Computed values

CaMg2As2 [P-3m1] by r2SCAN+rVV10 -> calculated density 3.43 g/cc, formation energy ΔEcp relative to the most competing phases -112 meV atom⁻¹, cohesive energy 3.53 eV atom⁻¹ [experimental value: density = 3.4 g/cm³ (Al2CaSi2 type, X-ray density)]
(111) In4SnS4 surface [Pa-3] by r²SCAN (remark: perhaps lowered by a distortion) -> γ_surf 0.61 J/m²
Ca2RuIrO6 [C2/m] by r²SCAN -> atomic volume 11.2 Å³ per atom
AgBiW2O8 [C2/m] by r2SCANh (remark: without LO-TO splitting) -> highest-frequency Γ mode without LO–TO splitting 934 1/cm
LuGaO3 [P63cm] by HSE06 -> calculated band gap 4.66 eV
Ta3NbV4O20 [Pm] by r2SCAN+rVV10 -> calculated density 4.21 g/cc, formation energy ΔEcp relative to the most competing phases 6 meV atom⁻¹, cohesive energy 6.68 eV atom⁻¹
(111) cubic Sc2O3 surface by r2SCAN+rVV10 -> γ_surf 1.32 J/m²
(001) SiAsS surface [P-1] by r2SCAN+D4 -> IP 5.48 eV
ScZr2N3 [Immm] by linear response in r2SCAN -> electron-phonon coupling strength 0.53
ZnTi3N2 [P63/mmc] by r²SCAN -> incompressibility 176 GPa
CaScPd2 [P4/mmm] by r²SCAN -> calculated density 6.27 g/cc, formation energy ΔEcp relative to the most competing phases -7 meV atom⁻¹, cohesive energy 4.39 eV atom⁻¹, density of states at the Fermi energy 0.53 per eV per atom
(011) Ag2ZnSiS4 surface [Pc] by r2SCAN+rVV10 -> γ_surf 0.46 J/m²